wurtzite AlN containing 16.7 at.% gadolinium relative to total cations, (0001)-oriented film at +1% biaxial strain, single Al₄₀Gd₈N₄₈ special quasirandom structure, lowest unconstrained polarization-switching path found for 48 formula units / HSE06 on r²SCAN+rVV10 geometries (remark: not checked against measurements) / ΔEsw (switching barrier) 58.4 meV per formula unit
polar orthorhombic (Pca21) ZrO2 with Ti on 6.25% of the cation sites, (111) film at 0% biaxial strain, one quasi-random Zr30Ti2O64 cell, uniform polarization reversal through the tetragonal structure / r²SCAN+rVV10 (remark: not checked against measurements) / ΔEsw (switching barrier) 37.0 meV per formula unit / energy difference between the reversed and initial states at fixed dopant positions 2.7 meV per formula unit / ½ΔP on switching, c-axis component 52.8 μC/cm2 / out-of-plane spontaneous polarization 30.8 μC/cm2
Gd-substituted polar orthorhombic Hf₀.₅Zr₀.₅O₂ with Gd on 6.25% of cation sites and 1.56% of the O sites vacant to compensate it, (111) layer under equibiaxial strain of 0%, one Hf₁₅Zr₁₅Gd₂O₆₃ special quasi-random cell, domain-wall-free switching through Pbcm with oxygen displaced across the cation layers / HSE06 on r²SCAN+rVV10 geometries (remark: not checked against measurements) / ΔEsw (switching barrier) 171.2 meV per formula unit
wurtzite AlN containing 12.5 at.% scandium relative to total cations, fully relaxed, one Al₄₂Sc₆N₄₈ SQS, uniform switching through the layered hexagonal (P6_3/mmc) structure / LDA (remark: not checked against measurements) / ΔEsw (switching barrier) 128.5 meV per formula unit / energy difference between the reversed and initial states at fixed dopant positions 1.1 meV per formula unit
polar orthorhombic (Pca21) HfO₂ with Ce on 6.25% of the cation sites, (001) layer under equibiaxial strain of -1%, one Hf₃₀Ce₂O₆₄ special quasi-random cell, domain-wall-free switching with interchange of spacer and polar sublayers / PBEsol (remark: not checked against measurements) / ΔEsw (switching barrier) 66.9 meV per formula unit / energy difference between the reversed and initial states at fixed dopant positions 0.0 meV per formula unit / ½ΔP on switching, c-axis component 54.5 μC/cm2
wurtzite Al₀.₈₃Sc₀.₁₇N containing 16.7 at.% lanthanum relative to total cations, fully relaxed, one Al₃₂Sc₈La₈N₄₈ SQS, uniform switching through the layered hexagonal (P6_3/mmc) structure / HSE06 on r²SCAN+rVV10 geometries (remark: not checked against measurements) / ΔEsw (switching barrier) 211.2 meV per formula unit
wurtzite Ga₀.₇₅Sc₀.₂₅N containing 4.17 at.% lutetium relative to total cations, fully relaxed, one Ga₃₄Sc₁₂Lu₂N₄₈ SQS, uniform switching through the layered hexagonal (P6_3/mmc) structure / PBEsol (remark: not checked against measurements) / ΔEsw (switching barrier) 219.9 meV per formula unit / energy difference between the reversed and initial states at fixed dopant positions 3.1 meV per formula unit / ½ΔP on switching, c-axis component 118.4 μC/cm2
wurtzite GaN containing 16.7 at.% dysprosium relative to total cations, σ = 0, Ga₄₀Dy₈N₄₈ SQS (one configuration), lowest path found for P reversal of 48 f.u., no constraint on the path / r²SCAN+rVV10 (remark: not checked against measurements) / ΔEsw (switching barrier) 92.9 meV per formula unit
wurtzite GaN containing 4.17 at.% boron relative to total cations, σ = 0, Ga₄₆B₂N₄₈ SQS (one configuration), lowest path found for P reversal of 48 f.u., no constraint on the path / PBEsol (remark: not checked against measurements) / ΔEsw (switching barrier) 107.6 meV per formula unit
wurtzite GaN containing 50 at.% scandium relative to total cations, biaxially strained (-3%) (0001) film, single Ga₂₄Sc₂₄N₄₈ SQS, coherent polarization reversal through the layered hexagonal phase / PBEsol (remark: not checked against measurements) / ΔEsw (switching barrier) 346.2 meV per formula unit / energy difference between the reversed and initial states at fixed dopant positions 0.6 meV per formula unit
HfO₂:(Ga,Ta) in the polar Pca2₁ phase, on 12.5% and 12.5% of cation sites respectively, σ = 0, Hf₂₄Ga₄Ta₄O₆₄ SQS (one configuration), homogeneous P reversal through P4_2/nmc / HSE06 on r²SCAN+rVV10 geometries (remark: not checked against measurements; the tetragonal structure is distorted) / ΔEsw (switching barrier) 14.2 meV per formula unit
orthorhombic (oIII, Pca2_1) HfO₂ with 1.56% of its oxygen sites left vacant without charge compensation, (111) film at 0% biaxial strain, Hf32O63 cell, uniform polarization reversal with oxygen crossing the cation planes, through Pbcm / LDA (remark: not checked against measurements) / ΔEsw (switching barrier) 158.8 meV per formula unit / energy difference between the reversed and initial states at fixed dopant positions 0.1 meV per formula unit / ½ΔP on switching, c-axis component 66.6 μC/cm2